Simulation summary

r2SCAN run on NbLa2BaN4 (space group Cmcm) finished: mean Bader basin volume (Ba) = 26.6 Å³, mean Bader basin volume (La) = 20.8 Å³, mean Bader basin volume (Nb) = 12.3 Å³, mean Bader basin volume (N) = 17.4 Å³
r²SCAN+rVV10 shifted to the HSE06 gap run on C5H8N2O4S (space group P21/c) finished: refractive index at long wavelengths = 1.71, electronic permittivity = 2.92, refractive index at 589 nm = 1.75, birefringence at long wavelengths = 0.355, birefringence at 589 nm = 0.408, Abbe number = 25
r²SCAN shifted to the HSE06 gap run on Tl2Al2O9P2 (space group P-1) finished: refractive index at long wavelengths = 1.73, electronic permittivity = 2.99, refractive index at 589 nm = 1.76, birefringence at long wavelengths = 0.038, birefringence at 589 nm = 0.046, Abbe number = 37
r²SCAN+U run on MoV3Cs2F12 (space group R-3m) finished: quadrupole coupling size (V) = 1.72 MHz, highest NQR line (V) = 0.350 MHz, field gradient Vzz (Mo) = 2.69 ×10²¹ V/m², field gradient's asymmetry (Mo) = 0.00, quadrupole coupling size (Mo) = 1.43 MHz, highest NQR line (Mo) = 0.429 MHz
r²SCAN+rVV10 run on NbKRbBr6 (space group P-31c) finished: effective density of valence states at 300 K = 1.9e+20 per cm³, distance to the next valence band of its spin = 0.00 eV, distance to the valence top of the other spin = 1.72 eV
r2SCAN run on SnCoSb (space group Pmn21) finished: nearest neighbours (Co–Sb) = 2.52 Å, nearest neighbours (Co–Sn) = 2.60 Å
r2SCAN run on BiSrNaO3 (space group P21/m) finished: nearest neighbours (Bi–O) = 2.12 Å, nearest neighbours (Na–O) = 2.42 Å, nearest neighbours (Sr–O) = 2.50 Å
r2SCAN run on CuIrRhTa (space group F-43m) finished: mean Bader basin volume (Ta) = 11.9 Å³, mean Bader basin volume (Rh) = 15.9 Å³, mean Bader basin volume (Ir) = 18.8 Å³, mean Bader basin volume (Cu) = 10.7 Å³
r2SCAN run on Cu4Hf3Ge2 (space group P-62m) finished: electrons per atom (filled shells, Hf 5d) = 3.2, band centre from the Fermi level (filled shells, Hf 5d) = -2.75 eV, electrons per atom (filled shells, Cu 3d) = 9.7, band centre from the Fermi level (filled shells, Cu 3d) = -3.53 eV, electrons per atom (filled shells, Ge 4s) = 1.3, band centre from the Fermi level (filled shells, Ge 4s) = -9.77 eV
r2SCAN run on Ag2CuPt5 (space group I4/mmm) finished: states at the Fermi level per eV per atom of its element (Pt 5d) = 1.01, states at the Fermi level per eV per atom of its element (Cu 3d) = 0.22, states at the Fermi level per eV per atom of its element (Ag 4d) = 0.10
r²SCAN+U run on MnAcO4 (space group I41/amd) finished: energy above hull = 78 meV/atom, density = 5.98 g/cm³, formation energy with spin-orbit coupling = -2.520 eV/atom
r2SCAN run on FeGeOS (space group Pca21) finished: mean electron mass = 11.00 m_e
r2SCAN run on ordered RhIn0.25Ga0.75 (space group I4/mmm) finished: mean Bader basin volume (Rh) = 16.7 Å³, mean Bader basin volume (In) = 13.8 Å³, mean Bader basin volume (Ga) = 11.3 Å³
r2SCAN run on CuNi6Mo (space group P4/mmm) finished: mean interband ε2 from 800 to 2500 nm = 77
r2SCAN run on AuCuSr2As2 (space group P-6m2) finished: electrons per atom (filled shells, Cu 3d) = 9.8, band centre from the Fermi level (filled shells, Cu 3d) = -3.44 eV, electrons per atom (filled shells, Au 5d) = 9.6, band centre from the Fermi level (filled shells, Au 5d) = -5.62 eV, electrons per atom (filled shells, As 4s) = 1.8, band centre from the Fermi level (filled shells, As 4s) = -11.70 eV
r²SCAN+rVV10 run on C14H16F5N3O (space group P-1) finished: energy of formation = -0.33 eV/atom